{"formula": "the gas-phase silylation Ti(N(CH3)2)2Cl2 + SiH4 → Ti(N(CH3)2)2(SiH3)Cl + HCl", "xc": "ωB97X-D3(BJ)", "Ti-Si distance (new bond in the first product) [Å]": 2.53, "Ti-Si Mayer bond order (new bond in the first product)": 0.92, "Hirshfeld charge on the Ti in the first product [e]": 0.38, "H-Cl distance (new bond in the second product) [Å]": 1.28, "H-Cl Mayer bond order (new bond in the second product)": 0.99}
{"formula": "gaseous Ti(SiMe3)(OMe)3", "xc": "PBE0-D3(BJ)", "Ti-Si distance (centre to ligand) [Å]": 2.571, "Ti-O distance (centre to ligand) [Å]": 1.777, "intrinsic atomic orbital charge on the central Ti [e]": 1.25, "Bader charge on the central Ti [e]": 1.99}